Simulation summary

Sr2Ga3Al5 in P2, -3.6% uniaxial strain along [001], other dimensions held
functional: PET-MAD-S 1.6 (machine-learned potential)
ΔE vs. the undeformed cell: 10.35 meV atom⁻¹
uniaxial normal stress (compression negative): -4.491 GPa

WAs₂O₇ in P2₁/c, no. 14, under biaxial strain of +2.4% in the (010) plane, other dimensions fixed
functional: DFT-LDA
ΔE vs. the undeformed cell: 4.763 meV atom⁻¹
average in-plane normal stress (+ tensile, − compressive): 2.594 GPa